DFT results

When IrNbO6Sr2 (space group C2/m) is calculated with DFT-r2SCAN, the ρ is 7.32 g cm⁻³, the formation energy with respect to competing phases is 4 meV atom⁻¹ and the cohesive energy (E_coh) is 6.04 eV/atom.

When L10 MnGa (space group P4/mmm) is calculated with DFT-r2SCAN, the compression modulus is 101 GPa.

We ran DFT-r2SCAN on B2CoFe2 (space group P4/mbm) and found that its E_f is -0.24 eV/atom.

We ran DFT-r2SCAN on CoIn5Tm (space group P4/mmm) and found that its compression modulus is 79 GPa.

When HfMnAl (space group Imma) is calculated with DFT-r2SCAN, the maximum magnetic moment on an individual atom is 3.25 μ_B, the magnetization is 0.00 T, the magnitude of the spin polarisation of the Fermi-level density of states is 0.00 % and the energy of the lowest non-ferromagnetic order relative to the ferromagnetic state is -9.1 meV per magnetic atom.

We ran r2SCAN+U on BaFe4O7Sr (space group Cc) and found that its total magnetic moment per atom is 0.00 μB/atom.

When CoMn3Si4 (space group R3) is calculated with DFT-r2SCAN, the E_f is -0.33 eV/atom.

When Cr2SiO4 (space group Fddd) is calculated with spin-polarised G₀W₀@HSE06, the HSE06+G0W0 offset of the lowest empty d level above the conduction band minimum is 0.58 eV.

When a (0001)-oriented surface of BrSb2Te (space group R-3m) is calculated with r2SCAN+rVV10, the γ_surf is 0.11 J/m2.

When Ni4ScSn (space group F-43m) is calculated with the RPA on formation and cohesion (on r2SCAN's orbitals), the RPA atomization energy per atom is 4.45 eV/atom.

When O2RbY (space group R-3m) is calculated with DFT-r2SCAN, the compression modulus is 88 GPa.

We ran DFT-r2SCAN on Co2Ge2La (space group I4/mmm) and found that its maximum magnetic moment on an individual atom is 1.15 μ_B, its magnetization is 0.00 T, its magnitude of the spin polarisation of the Fermi-level density of states is 0.00 % and its energy of the lowest non-ferromagnetic order relative to the ferromagnetic state is -24.9 meV per magnetic atom.